Simulation summary

MgZnO2 [P-6m2], uniaxially strained by +1.6% along [0001] by DFT (r2SCAN) => strain energy 1.322 meV atom⁻¹, uniaxial tensile stress (negative in compression) 2.492 GPa